At the SCAN level, a freestanding sheet of MoS2 (in-plane uniaxial ε = +1.5%, ⊥ shortest lattice translation, other dimensions kept constant) shows an electron affinity of 4.55 eV.
According to r2SCAN meta-GGA, a freestanding sheet of Sb2Se2Te (in-plane εxx = εyy = -3%) has an electron affinity of 4.20 eV.
According to rev-vdW-DF2, a freestanding sheet of SnO2 has an electron affinity of 6.06 eV.
According to optB88-vdW, a freestanding sheet of ZrSe2 has an electron affinity of 5.31 eV.
At the GGA-PBEsol level, a freestanding sheet of ordered W0.5Mo0.5S2 (in-plane εxx = εyy = -0.5%) shows an electron affinity of 4.09 eV.
At the r2SCAN meta-GGA level, a freestanding sheet of BiSbSeTe2 (remark: doubtful) shows an electron affinity of 4.53 eV.
According to GGA-PBE, a freestanding sheet of ordered Mg0.5Zn0.5Cl2 has an electron affinity of 2.89 eV.
At the GGA-PBE level, a sheet of WTeSe (remark: doubtful) shows an electron affinity of 3.29 eV.
According to r2SCAN meta-GGA, a freestanding sheet of BiScSeTe2 (uniaxial ε = +2.4% along the shortest lattice translation) has an electron affinity of 4.69 eV.
At the HSE06@PBE level, a freestanding sheet of ordered AlSe0.5S0.5 (remark: doubtful) shows an electron affinity of 3.76 eV.
According to r2SCAN meta-GGA, a freestanding sheet of AlNbAs2Br2 (remark: doubtful) has an electron affinity of 4.97 eV.
According to DFT-LDA, a freestanding sheet of W3S4Se2 (in-plane εxx = εyy = -1.2%) (remark: doubtful) has an electron affinity of 3.64 eV.
At the HSE06@PBE level, a freestanding sheet of Ba2SnGeTe4 (remark: doubtful) shows an electron affinity of 2.96 eV.
According to PBE+D3, a freestanding sheet of GaTe has an electron affinity of 3.82 eV.
According to HSE06 hybrid DFT, a freestanding sheet of CdMnCl4 (in-plane εxx = εyy = +2.4%) has an electron affinity of 3.32 eV.
At the r2SCAN meta-GGA level, a freestanding sheet of CaH4ZnO4 shows an electron affinity of 1.10 eV.